O interstitial at the asymmetric Σ75 (3 -4 0)/(2 -11 10) GB (θ = 52.2°) in CsCl-structured NiAl, stability rank 45 (of 141 sites, from the most stable down) by ML interatomic potential, 0.81 solute atoms per nm² of area / DFT-r2SCAN / nearest-neighbor O-Al distance (shortest) 1.74 angstrom / volume of the Voronoi polyhedron around the O solute 10.1 Å^3